Computed values

| compound | space group | functional | DOS at the Fermi level [per eV per atom] |
|---|---|---|---|
| Ca1 Fe1 N4 Zr2 | Cmcm | r2SCAN | 0.27 |